Formula & System & Theory & Remark & Result \\
\hline
α-cristobalite SiO₂(101) surface with 4.9 single silanol groups/nm² & reaction O-TaCl2(OH)2* + H2O → O-TaCl(OH)3* + HCl (co-reactant's ligand exchange; following O-H* + TaCl5 → O-TaCl4* + HCl and then O-TaCl4* + H2O → O-TaCl3(OH)* + HCl and then O-TaCl3(OH)* + H2O → O-TaCl2(OH)2* + HCl; the grafted Ta is bonded to one O and one OH of the surface), 1.63 nm² cell & r²SCAN+rVV10 & not checked against measurements & initial-state adsorption energy ΔE_ads (negative if energetically favourable) -0.88 eV; reaction energy with reactants and products at infinite separation 0.60 eV; E(separated products) − E(separated reactants) at the best site found 0.12 eV; ΔE (separated reactants → adsorbed products, before desorption) 0.03 eV; desorption energy of the gaseous byproduct 0.57 eV \\
otherwise H-passivated Si(001)-2×1 surface with rebonded SB steps & reaction SnH4(g) → SnH3* + H* (dissociative adsorption) at the two atoms of the upper terrace's last dimer (bare Si and bare Si), 4.73 nm² cell & r²SCAN+rVV10 & not checked against measurements & binding energy before reaction (negative if bound) -0.38 eV; reaction energy with the separated reactants as the zero of energy, to the product -2.56 eV \\
bare Ge(100), with buckled dimers (p(2×2)) & reaction SiCl4 → SiCl3* + Cl* (dissociative adsorption), 1.28 nm² cell & rev-vdW-DF2//r²SCAN+rVV10 & not checked against measurements & binding energy before reaction (negative if bound) -0.39 eV; reaction energy with the separated reactants as the zero of energy, to the product -1.32 eV; E(product, best site found) − E(separated reactants) -1.49 eV \\